First-principles data

We ran r2SCAN meta-GGA on trigonal ScHf3C2Se2 [P3m1] (fixed ScHf3C2S2 cell) and found that its density of states within about 0.2 eV of the Fermi level is 0.293 states/eV per atom.

We ran r²SCAN+rVV10 on orthorhombic CTe2 [Pbcn] (remark: doubtful: it includes the strain energy of another functional's geometry) and found that its formation energy is 1.14 eV/atom.

We ran r²SCAN+rVV10 on monoclinic C3H9ClSi [P2_1/m] (remark: doubtful) and found that its hole mass (harmonic mean over directions) is 1.975 m_e.

We ran PET-MAD-S 1.6 (machine-learned potential) on MgBeCd2Te4 [P3m1] and found that its volume is 31.6 Å³/atom.

When HfCo3B2 [P6/mmm] (on the lattice of VCo3B2) is calculated with r2SCAN meta-GGA, the net magnetic moment is 0.03 μB/atom.

We ran HSE12s on orthorhombic AgAlS2 (silver aluminum sulfide) [Pna2_1] (uniaxial [001] strain of +1.5%) and found that its mean electron effective mass is 0.24 m_e.

When trigonal Cu7Si2 (copper silicide) [P-3m1] (at 6 gigapascals) is calculated with r2SCAN meta-GGA, the volume is 11.3 Å³/atom.

When orthorhombic Y3GaSe2 (yttrium gallium selenide) [Immm] (at 6 gigapascals) is calculated with r2SCAN meta-GGA, the volume is 22.9 Å³/atom.